In3GaN4 (I-42m) was studied in PET-OMat-S (machine-learned potential), where its mean lattice thermal conductivity at 300 K equals 57.97 W/(m K), its lattice thermal conductivity across the c axis at 300 K equals 59.35 W/(m K), its lattice thermal conductivity along the c axis at 300 K equals 55.20 W/(m K) and its mean lattice thermal conductivity at 300 K with a single isotope of each element equals 59.17 W/(m K).

Within PBEsol, zinc blende cadmium selenide (No. 216) is found to have a mean lattice thermal conductivity at 300 K of 9.191 W/(m K) and a mean lattice thermal conductivity at 300 K with a single isotope of each element of 9.533 W/(m K). Measurements on CdSe (P63mc) find a thermal conductivity of 9 W/(m K) (300 K, approximate).